crystal, system, functional, minimum H-Al bond distance at the defect in the 80-site cell with one k-point [angstrom]
sapphire (aluminum oxide), "Cl_O–Hᵢ pair, C1 geometry, q = 0", RPBE at r²SCAN's lattice, 1.563